hydroxylated m-HfO2(-111) with terminal and bridging OH coverages of 2.3 and 2.3 nm⁻², O atom (in C2H7HfNO; bonded to H and Hf) of the adsorbed product of the step (O)2Hf(NMe2)2* + H2O → (O)2Hf(NMe2)(OH)* + HNMe2 (earlier: Hf(NMe2)4 binds at O-H and loses NMe2 as HNMe2, then the grafted group loses NMe2 as HNMe2 to another O-H), θ = 0.76 nm⁻² / PBEsol ΔSCF on r2SCAN+rVV10 geometries (remark: its lab check passed, but had no case like this; the product may have lower forms) / oxygen 1s ionisation energy referred to the adsorbate-free surface's vacuum level after calibration against a single measured line: 536.65 eV / ΔEB(O 1s) relative to the substrate line: 1.30 eV
Ru (P63/mmc), Pb on Ru's site at the I1 stacking fault on (0001) / RPBE on r2SCAN geometries (remark: not checked against measurements; the reference site may not be converged) / segregation energy at the site closest to the fault plane (negative = bound): -0.651 eV
gas-phase dissociative ionization e⁻ + MgEt(OH) → Mg(OH) + C2H5⁺ + 2 e⁻ / CCSD(T)//ωB97X-D3(BJ) (remark: not checked against measurements) / 0 K thermochemical threshold energy: 10.54 eV
the gas-phase dissociative ionization e⁻ + SiI(NMe2) → SiI⁺ + NMe2 + 2 e⁻ / ωB97M-V//ωB97X-D3(BJ) (remark: not checked against measurements) / 0 K thermochemical threshold energy: 11.05 eV
bare Mo(110) surface, reaction MoOCl4 → MoOCl3* + Cl* at a full inhibitor layer of 3-hexyne (bound by hexyne → C6H9* + ½ H2; 3.3 per nm²), surface cell area 1.54 nm², p = 10 Pa / transition-state theory on rev-vdW-DF2//r2SCAN+rVV10 (remark: not checked against measurements; a product has no bond to the surface, and might desorb; the adsorbed precursor is ionized, so this holds only at about one per cell; the product can fall back, so it assumes a further step that takes 1 s; with estimated vibrations) / log10 of the site-normalized net reaction rate in s⁻¹ at 250 °C, with competing channels neglected: 2.7 / log10 of the site-normalized net reaction rate in s⁻¹ at 400 °C, with competing channels neglected: -1.0 / log10 of the site-normalized net reaction rate in s⁻¹ at 550 °C, with competing channels neglected: -3.3
gas-phase dissociative ionization e⁻ + HfCp2Br → HfCpBr⁺ + Cp + 2 e⁻ / ωB97M-V//ωB97X-D3(BJ) (remark: not checked against measurements) / 0 K thermochemical threshold energy: 11.09 eV
bare Co(0001) surface, reaction HfCp(OMe)3 → C8H13HfO3* + H* (by C-H scission; HfCp(OMe)3 = (cyclopentadienyl)trimethoxohafnium), cell footprint 0.84 nm² / r2SCAN+rVV10 (remark: this method missed its lab check on barriers; crowded by its periodic images) / ETS − EIS, with the adsorbed state as initial state (IS): 0.75 eV / ETS − E(separated reactants): -1.32 eV
antipolar o-ZrO2 (100) film (Pbca, freestanding, 6 cation layers thick), indexed with a = 10.1 Å, b = 5.3 Å, c = 5.1 Å, 1 × (O → NH) per 27 Å² on each surface / r2SCAN+rVV10 (remark: not checked against measurements) / mean interplanar spacing of cation planes 1 and 2 over both film surfaces, indexed from each surface inwards: 2.534 angstrom / mean interplanar spacing of cation planes 2 and 3 over both film surfaces, indexed from each surface inwards: 2.705 angstrom / mean interplanar spacing of cation planes 3 and 4 over both film surfaces, indexed from each surface inwards: 2.334 angstrom
elementary step RhCl(CO)2* → RhCl(CO)* + CO* over Rh(111) in the presence of 4.0 preadsorbed NH species per nm², 1.01 nm² of surface per periodic cell / harmonic transition-state theory on optB88-vdW//rev-vdW-DF2 (remark: the same calculation in rev-vdW-DF2 missed its lab check on clean surfaces' barriers; the barrier may be too high, as the path starts above the reactants' lowest state; the layer rearranges into a higher form than its reference, and a lower one may exist; the saddle is mainly another motion than the bond's breaking; may be too fast, as any rise to the separated fragments isn't counted) / log10 of the forward rate constant in s⁻¹ at 200 °C: 8.4 / log10 of the forward rate constant in s⁻¹ at 300 °C: 9.2 / log10 of the forward rate constant in s⁻¹ at 400 °C: 9.7 / log10 of the reactive sticking probability at 300 °C, assuming no blocking by the layer: 0.0
α-cristobalite SiO2(101) with 4.9 single silanols per nm², Hf atom (in C11H13Hf; bonded to 11 C, and to O of the surface) of the adsorbed product of the step O-H* + HfCp2Me2 → O-Hf(C5H5)2Me* + CH4, coverage 0.61 per nm² / HSE06 ΔSCF on r2SCAN+rVV10 geometries (remark: its lab check passed, but had no case like this; its calibration, in a metal, may not carry over; the product may have lower forms; less sure for a transition metal in a compound) / hafnium 4f7/2 ionisation energy referred to the adsorbate-free surface's vacuum level after calibration against a single measured line: 21.36 eV
GaAs (F-43m) with Ge on 6.25% of the As sites (1.4×10²¹ cm⁻³), periodic array of neutral dopants, at the undoped r2SCAN lattice, no spin-orbit coupling / LAK on r2SCAN geometries (remark: not checked against measurements) / doped-to-undoped band velocity ratio at the Fermi surface, corrected for supercell band folding: 1.03 / spectral weight retained by the unfolded band at EF: 76 % / relative Ge weight in the band's Fermi-surface states: 13 % / band weight on replaced host atom (undoped, at FS): 4.4 %
amorphous In-Ga-Zn oxide (In:Ga:Zn = 5:1:6), 30 In atoms, defect-free, quenched sample 1 / r2SCAN (remark: not checked against measurements; a learned potential made the glass) / one-sigma scatter of initial-state 1s BE shifts among In atoms: 0.25 eV / min. In 1s ΔEB (initial state, vs. mean): -0.52 eV / ΔBE_max(In 1s) (initial-state approximation, referenced to the site average): 0.34 eV